DFT results

r2SCAN meta-GGA run on MnAu7 (Fm-3m), on the lattice of MnRh7 finished: magnetic moment = 0.00 μB per atom
HSE06 hybrid DFT run on Ba2MnZn2As2O2 (I4/mmm), spins alternating (101) planes finished: magnetic moment = 0.00 μB per atom
HSE06 hybrid DFT run on FeCoPd4Ni10 (C2/m), +1% uniaxial strain along [010], other dimensions held finished: magnetic moment = 0.91 μB per atom
DFT-LDA run on D019 Fe3Ga (P6_3/mmc), -1% uniaxial strain along [0001] finished: magnetic moment = 1.48 μB per atom
r²SCAN+SOC run on CsCl-type iron monoaluminide, -2% uniaxial strain along [110] finished: magnetic moment = 0.40 μB per atom
r2SCAN meta-GGA run on Ag4Fe2Sn2Se7S (Pm), at 4 GPa finished: magnetic moment = 0.00 μB per atom
rev-vdW-DF2+SOC run on ReTe2 (P-6m2), on the lattice of WTe2 (remark: doubtful) finished: magnetic moment = 0.04 μB per atom
r²SCAN+SOC run on Sr2MnTaO6 (Fm-3m) finished: magnetic moment = 0.40 μB per atom
SCAN run on BiFeO3 (P4mm) finished: magnetic moment = 0.00 μB per atom; vs experiment: BiFeO3 (perovskite): saturation moment per atom = 0.01 μB (in a saturating field, 5 K, weak ferromagnetism of canted antiferromagnet, epitaxial film, SQUID magnetometry)
DFT (PBEsol) run on VMn2Si (P4/mmm), +3% biaxial strain in the (001) plane finished: magnetic moment = 0.22 μB per atom
HSE06 hybrid DFT run on NiPd2Fe (P4/mmm), +1% biaxial strain in the (001) plane finished: magnetic moment = 1.31 μB per atom
DFT (PBEsol) run on La2Ni3MnSi4 (P-4m2) finished: magnetic moment = 0.23 μB per atom
HSE06 hybrid DFT run on Ba2Mg4CoPt (Pm) finished: magnetic moment = 0.21 μB per atom
r2SCAN meta-GGA run on Fe3GeO4 (I-42m), on the lattice of Cu3GeO4 finished: magnetic moment = 1.30 μB per atom
DFT (PBEsol) run on Fe8Au (Immm), spins alternating (001) planes finished: magnetic moment = 0.00 μB per atom
DFT (PBEsol) run on NiZrGeAs (P4/nmm), +0.75% shear strain between [110] and [001] finished: magnetic moment = 0.04 μB per atom
PBEsol+U run on SnB2VO6 (R-3), -2.4% uniaxial strain along [0001] finished: magnetic moment = 0.10 μB per atom
DFT-LDA run on Pt4Ni (I4/mmm) (remark: doubtful) finished: magnetic moment = 0.14 μB per atom
rMS-RPBEl run on Fe3CoMnNi (P4mm) finished: magnetic moment = 1.92 μB per atom
r2SCAN meta-GGA run on VFe2Pd6 (Fmmm), -2% uniaxial strain along [001] (remark: doubtful) finished: magnetic moment = 0.62 μB per atom
r2SCAN meta-GGA run on FePd4Ni4 (I4/mmm), +3% biaxial strain in the (110) plane, other dimensions held finished: magnetic moment = 0.86 μB per atom
HSE12 run on CaGdPTe (R3m) finished: magnetic moment = 1.75 μB per atom
HSE06 hybrid DFT run on Fe7Al (I4/mmm), +3.6% biaxial strain in the (001) plane, other dimensions held finished: magnetic moment = 2.42 μB per atom
r2SCAN meta-GGA run on Mo2FeB2 (P4/mbm), +1.6% biaxial strain in the (110) plane finished: magnetic moment = 0.49 μB per atom
r2SCAN meta-GGA run on MgMnCoPt (P-42m), -1% biaxial strain in the (100) plane finished: magnetic moment = 1.30 μB per atom
HSE06 hybrid DFT run on Mo3Co3Pt2 (Pmm2) finished: magnetic moment = 0.91 μB per atom
HSE06 hybrid DFT run on Fe5Ni6Si (C2/m) finished: magnetic moment = 1.64 μB per atom
HISS run on Pu4As3P (Pm-3m) (remark: doubtful: the cells may be in different spin or electronic states, so their differences needn't come from the stated change) finished: magnetic moment = 2.49 μB per atom
DFT (PBEsol) run on Fe3B (I-42m), -3% biaxial strain in the (001) plane finished: magnetic moment = 1.19 μB per atom
HLE17 run on Hf3ZrCu4 (P4/mmm) (remark: doubtful) finished: magnetic moment = 0.18 μB per atom
HSE06 hybrid DFT run on GdSn3 (P4/mmm), -1.5% uniaxial strain along [110], other dimensions held finished: magnetic moment = 0.00 μB per atom
PBEsol+U+SOC run on KGdSSe (R3m), on the lattice of KLaSSe finished: magnetic moment = 1.74 μB per atom